At the DD-r2SCANH with spin-orbit coupling level, Sn6TiO8 in F-43m shows a calculated energy gap of 3.0 eV.